Computed values

ZrTi3N4 [Cmmm]; r²SCAN; compression modulus: 282 GPa
Ni3Si4O10(O2)2 [P-1]; r²SCAN+U; crystal density: 3.69 g/cm3